Computed values

## monoclinic HfO2, N–H defect pair (N_O–H_i), O site with Hf coordination number 3 and average bond distance 2.08 Å, supercell moment 1 μB for charge +3, 0 μB for charge +2, metastable atomic arrangement for charge +3
HISS results
remark: it has rearranged away from the named sites; one charge is never the lowest (negative U); the pair isn't bound at some charges; the host also self-traps holes; such barriers missed their lab check, and real ones can be far lower
classical hole capture barrier at charge +2 from the configuration coordinate diagram: 0.05 eV
non-radiative hole-capture barrier by Marcus theory, starting from charge state +2: 0.05 eV

## Si, Au substitutional (Au_Si), spin state with total moment 1 μB for defect charge 0 and 0 μB for defect charge -1
HISS results
remark: the spin is unsure; a lower electronic state was found; from an extrapolated curve; such barriers missed their lab check, and real ones can be far lower
ΔEb for electron capture, q = 0 (classical, from potential energy curves along the configuration coordinate): 0.50 eV
classical hole capture barrier at charge -1 from the configuration coordinate diagram: 0.58 eV

## beta-Si3N4, O interstitial defect (O_i), spin state with total moment 1 μB for defect charge -1 and 0 μB for defect charge -2
HISS results
remark: one charge is never the lowest (negative U); the carrier changes its orbital on the way; one vibration describes it poorly; from an extrapolated curve; such barriers missed their lab check, and real ones can be far lower
classical hole capture barrier at charge -2 from the configuration coordinate diagram: 0.01 eV

## InGaZnO4 (P2/m), Si on Ga's site next to a vacancy of O, with its cations ordered, on the O site with 1 Ga + 3 In neighbours at a mean 2.15 Å, net spin 0 μB at charge +3 and 1 μB at charge +2
DD-r2SCAN results
remark: one charge is never the lowest (negative U); the pair isn't bound at some charges; from an extrapolated curve; such barriers missed their lab check, and real ones can be far lower
ΔEb for electron capture, q = +3 (classical, from potential energy curves along the configuration coordinate): 0.00 eV
non-radiative electron-capture barrier by Marcus theory, starting from charge state +3: 0.01 eV
non-radiative hole-capture barrier by Marcus theory, starting from charge state +2: 1.46 eV